{"compound": "reaction chd* → cyclo[CH2CHCHCHCHCH]* + H* on Rh(111) precovered with 2.5 Me-amd per nm²", "system": "1.57 nm² cell, Me-amd: N,N'-dimethylacetamidinate, chd: 1,3-cyclohexadiene", "method": "RPBE//rev-vdW-DF2", "remark": "the reactant is unbound in this method, so this means little", "reaction barrier measured from the adsorbed reactant [eV]": 0.43}
{"compound": "hydroxylated α-Al2O3(0001), with 15.3 bridging OH per nm²", "system": "reaction O-H* + Al(OMe)3 → O-Al(OMe)2* + MeOH (first ligand exchange), 1.37 nm² cell", "method": "r²SCAN+rVV10", "ZPE contribution to Ea (from the adsorbed state) [eV]": -0.12, "change in zero-point energy from the separated reactants to the transition state [eV]": -0.09, "zero-point vibrational energy (ZPVE) correction to the adsorption energy prior to reaction [eV]": 0.03, "ZPE correction to the reaction energy from separated reactants to separated products [eV]": -0.02}
{"compound": "amorphous In-Ga oxide (In:Ga = 1:1)", "system": "O atom (of a hydroxyl; neighbours Ga at 1.99 Å (which has 5 O), In at 2.29 Å (6 O); H at 0.971 Å; 0.97 Å from the defect) at interstitial H (charge -1; as a hydroxyl; nearest metals Ga at 2.4 Å, In at 2.5 Å, In at 2.6 Å, Ga at 3.1 Å and In at 3.2 Å)", "method": "r²SCAN ΔSCF", "remark": "a learned potential made the glass; metals trap two of the electrons, and in HSE06 such forms are almost never as stable as charge +1; includes a lasting rearrangement of the glass; without the cell's charged background, about 0.2 eV higher per unit of positive charge", "O 1s XPS binding energy shift vs. the mean over O atoms in the defect-free film [eV]": 0.65}
{"compound": "amorphous 1:1:2 indium-gallium-zinc oxide", "system": "In atom (bonded to 5 O; 3.02 Å from the defect) at interstitial H (charge +1; as a hydroxyl; nearest metals Zn at 2.4 Å, In at 2.6 Å, In at 2.7 Å, Zn at 2.9 Å and Zn at 3.0 Å)", "method": "HSE06 on r²SCAN geometries", "remark": "such values missed their lab check, which had only other elements; a learned potential made the glass", "¹¹⁵In nuclear quadrupole coupling constant (C_Q) [MHz]": 226}
{"compound": "amorphous 2:1:2 indium-gallium-zinc oxide", "system": "O atom (bonded to 2 In and 1 Zn; 2.92 Å from the defect) at an O vacancy holding two H (charge 0; as two H on metals; the missing O was bonded to 1 In, 1 Ga and 1 Zn; nearest metals Ga at 1.7 Å, Zn at 2.1 Å, In at 2.2 Å, Zn at 3.4 Å and Ga at 3.5 Å)", "method": "r2SCAN", "remark": "not checked against measurements; a learned potential made the glass; with the core hole its sign may differ", "initial-state contribution to the O 1s binding energy shift from the average over O atoms in the defect-free film [eV]": 0.34, "O 1s binding energy shift without final-state effects, relative to the same atom in the absence of the defect [eV]": 0.22}
{"compound": "wurtzite GaN", "system": "complex of a Fe atom occupying a Ga lattice site and a Li atom occupying a Ga lattice site (FeGa–LiGa), charge 0, spin 5/2, about C1 symmetry, nucleus: Ga with 4 N at 1.93 to 1.95 Å, 5.54 Å from the atom with the most spin", "method": "PBEsol on HSE06 geometries", "remark": "the ground state is unsure; may be spin-contaminated; not a gapped ground state in this method; the isotropic part lacks core polarization", "⁶⁹Ga isotropic hyperfine coupling [MHz]": -13.9, "Ga-69 dipolar hyperfine constant A_dip (A∥ = A_iso + 2A_dip) [MHz]": 0.44}
{"compound": "Sn on Si's site near the interface of Si4O5N2 on Si(001)", "system": "1.2 Å into the amorphous Si4O5N2 from interface 2, at a site bonded to 1 N + 3 O", "method": "HSE06", "remark": "one site in one model; shallow levels aren't counted; includes a wider rearrangement of the stack", "q for all EF within the Si band gap [e]": 0.00}
{"compound": "anatase TiO2 (I41/amd) doped with Ta on 1.56% of the Ti sites (4.6×10²⁰ cm⁻³)", "system": "periodic array of neutral dopants, at the undoped r2SCAN lattice, no spin-orbit coupling", "method": "TASK on r²SCAN geometries", "remark": "the same calculation in HSE06 missed its lab check", "calculated bandgap shift upon doping, measured between the host-like band edges [eV]": 0.043}